DFT results

According to r2SCAN, Cu2Al6O17B4 (#8) has a bulk over shear modulus of 1.69, a longitudinal sound speed of 8.71 km/s, a transverse sound speed of 5.01 km/s, a mean sound speed of 5.56 km/s, a Debye temperature of 746 K and a minimum lattice thermal conductivity of 2.1 W/(m K).